Simulation summary

In2NAs (Pmn21), +3.6% biaxial strain in the (001) plane; DFT-PBEsol; computed energy band gap 0.00 eV
tetragonal SnSi2 (#119), -1.6% biaxial strain in the (110) plane; DFT-r2SCAN; computed energy band gap 0.25 eV